Calculated properties

- LaPd2Au3 in P6/mmm: r2SCAN states at Fermi level with spin-orbit coupling 0.23 per eV per atom